Calculated properties

At the HSEsol level, EuBi11O11(SO3)6F [P1] shows a calculated bandgap of 0.95 eV.

According to r2SCAN, Heusler Pd2MnGe [Fm-3m, #225] has a cell volume per atom of 14.8 Å3/atom.

At the r2SCAN level, Hf2ReCo [Fm-3m] shows a total magnetic moment per atom of 0.00 μB per atom.

At the r2SCAN level, the MgB2C2 (0001) surface [R-3c, #167] shows a surface energy per unit area of 1.20 J m-2.

At the r2SCAN+rVV10 level, W2O3(BO3)2 [R-3c, #167] shows a STH binding energy of 0.91 eV and a hole polaron level depth (ε_pol − E_VBM) of 2.23 eV.

According to HSE06, corundum-type Mg4Ta2O9 has a calculated direct gap Eg^dir of 5.98 eV and a calculated band gap with SOC of 5.92 eV.

According to r2SCAN+rVV10, ordered Na0.5Li0.5ScTe2 [P3m1, #156] has a cell volume per atom of 28.4 Å3/atom.

At the r2SCAN, against HSE06's band edges level, an interstitial Ni atom (Ni_i) in neodymium aluminate [R-3c, #167] (remark: 4f levels left out) shows a defect donor level below the conduction band edge of 1.15 eV and a distance of the deepest charge transition level from the closer band edge of 2.67 eV.

According to r2SCAN, TiMoC [P4/nmm, #129] has a compression modulus of 243 GPa.

At the r2SCAN level, the (01-18) surface of Al3Ti8N7 [R-3m] shows an E_vac − EF of 3.31 eV.

At the r2SCAN level, the palladium(II) selenide (110) surface [P42/mmc, #131] shows a r2SCAN molecular adsorption energy of CH4 of -0.09 eV.

At the HSEsol level, AcAg16Ga8Al7Se32 [P-4, #81] shows a calculated bandgap of 1.73 eV.

At the DD-r2SCANH with spin-orbit coupling level, strontium lanthanum aluminate [Cmcm, #63] shows a calculated bandgap of 5.64 eV.

According to RPA, on RPBE's structures, the Mo2Pd (001) surface [C2/m, #12] (sites: 1) has a RPA adsorption energy of F of 0.25 eV.

According to an optimally tuned hybrid with spin-orbit coupling, TaO(AsO4) [C2/c, #15] has a calculated bandgap of 6.04 eV.

According to r2SCAN+rVV10, Rb4Sc19In10 [P-3m1, #164] has a weighted surface energy of the Wulff shape of 0.26 J m-2, a surface area fraction of the dominant form on the equilibrium crystal shape of 80 %, a degree of flatness of the equilibrium particle shape of 7.4, an elongation of the crystal's equilibrium form of 1, a sphericity (Wulff construction) of 0.50 and an energy of formation of a 5 nm nanocrystal of -0.258 eV/atom.